Q: What does LAK with a full core hole on r²SCAN geometries give for an O atom (neighbours In at 2.06 Å (which has 6 O), In at 2.07 Å (5 O), In at 2.09 Å (5 O)) in InGaZnO4 quenched into the amorphous state at 3 K ps⁻¹ (melt-quench model no. 2, without defects, 1 eV smearing, energy calibration from the experimental ZnO peak position) (remark: such values missed their lab check; a learned potential made the glass)?
A: The photon energy of the 5th of 5 absorption maxima at the oxygen K edge is 546.8 eV.